{"compound": "InGaN₂", "space_group": "P3m1", "system": "(10-10) plane strained biaxially by +0.5%", "method": "DFT-PBEsol", "strain energy [meV atom⁻¹]": 0.485, "avg. in-plane stress (+ = tension) [GPa]": 1.438}
{"compound": "GaAlAsSb", "space_group": "P3m1", "system": "(0001) plane strained biaxially by -0.5%", "method": "rSCAN", "strain energy [meV atom⁻¹]": 0.654, "avg. in-plane stress (+ = tension) [GPa]": -0.712}
{"compound": "Cd₈S₄Se₃Te", "space_group": "Pm", "system": "uniaxially strained by +2% along [001], zero transverse strain", "method": "MACE-MPA-0+D3(BJ) (machine-learned potential)", "strain energy [meV atom⁻¹]": 2.597, "longitudinal stress in uniaxial tension (+) or compression (−) [GPa]": 1.487}
{"compound": "FeSe", "system": "2D form, in-plane strain: +0.8%, biaxial", "method": "PET-OMat-S (machine-learned potential)", "strain energy [meV atom⁻¹]": 0.849, "average in-plane stress σ2D (+ tensile, − compressive) [N/m]": 0.487}
{"compound": "Hf₂TiSnS₈", "system": "2D form, in-plane strain: +3.2%, biaxial", "method": "DFT-PBEsol", "strain energy [meV atom⁻¹]": 19.70, "average in-plane stress σ2D (+ tensile, − compressive) [N/m]": 2.605}
{"compound": "Hf2TaNbC4", "space_group": "C2/m", "system": "+1.12% shear strain between [010] and [100]", "method": "MACE-MPA-0 (machine-learned potential)", "strain energy [meV atom⁻¹]": 1.029, "shear stress [GPa]": 2.489}
{"compound": "ZnSiO₃", "space_group": "Imm2", "system": "(010) plane strained biaxially by -2%", "method": "DFT-PBEsol", "remark": "doubtful", "strain energy [meV atom⁻¹]": 12.96}
{"compound": "ZnTe", "space_group": "F-43m", "system": "-4.5% uniaxial strain along [110]", "method": "Stillinger-Weber (force field)", "strain energy [meV atom⁻¹]": 11.21, "longitudinal stress in uniaxial tension (+) or compression (−) [GPa]": -3.177}
{"compound": "GaAlN₂", "space_group": "P3m1", "system": "(0001) plane strained biaxially by -1%", "method": "DFT-PBE", "strain energy [meV atom⁻¹]": 3.049, "avg. in-plane stress (+ = tension) [GPa]": -4.411}
{"compound": "PtO₂", "system": "2D form, in-plane strain: +1.6%, biaxial", "method": "DFT (LDA)", "strain energy [meV atom⁻¹]": 7.884, "average in-plane stress σ2D (+ tensile, − compressive) [N/m]": 2.974}
{"compound": "HfTi₅N₆", "space_group": "C2/m", "system": "uniaxially strained by +1.6% along [100], zero transverse strain", "method": "GFN1-xTB (tight binding)", "strain energy [meV atom⁻¹]": 3.126, "longitudinal stress in uniaxial tension (+) or compression (−) [GPa]": 5.519}
{"compound": "Fe5Co2Pd2Ni", "space_group": "Amm2", "system": "-2% uniaxial strain along [100]", "method": "EAM (force field)", "remark": "doubtful: it relaxed to a cell whose proportions differ from the given one's by over 8%", "strain energy [meV atom⁻¹]": 0.952, "longitudinal stress in uniaxial tension (+) or compression (−) [GPa]": -1.290}
{"compound": "MnFeNi₂", "space_group": "P4/mmm", "system": "(001) plane strained biaxially by -2%", "method": "MACE-MPA-0 (machine-learned potential)", "strain energy [meV atom⁻¹]": 7.118, "avg. in-plane stress (+ = tension) [GPa]": -5.121}
{"compound": "TaNb₃N₄", "space_group": "Pmm2", "system": "[010] axis strained uniaxially by -1.5%", "method": "CHGNet 0.3.0+D3(BJ) (machine-learned potential)", "strain energy [meV atom⁻¹]": 3.254, "longitudinal stress in uniaxial tension (+) or compression (−) [GPa]": -6.597}
{"compound": "CsSnBr₂I", "space_group": "Amm2", "system": "[001] axis strained uniaxially by -1%", "method": "PET-MAD-S 1.6 (machine-learned potential)", "strain energy [meV atom⁻¹]": 0.310, "longitudinal stress in uniaxial tension (+) or compression (−) [GPa]": -0.239}
{"compound": "GeSi₃", "space_group": "P-4m2", "system": "+3% (100) biaxial strain, out-of-plane dimension fixed", "method": "DFT-PBEsol", "strain energy [meV atom⁻¹]": 23.76, "avg. in-plane stress (+ = tension) [GPa]": 5.747}